Pb2ZrTiO6 (PZT 50/50) (Pmm2), (010) in-plane biaxial strain of +1%; GGA-PBEsol; longest distance from Pb to its first shell of neighbours: 2.909 Å; strain normal to the (010) plane: -0.693 %